First-principles data

Within DFT (PBEsol), Cu3AgZn2Si2S8 in P1 is found to have a cell volume per atom of 18.2 Å^3/atom.